Simulation summary

- tetragonal Cd1 O3 Zn2(1 0 0) (space group I$\bar{4}$m2, #119), 5.0 Å thick film: DFT-r2SCAN E$_{vac}$ − E$_{CBM}$ 4.49 eV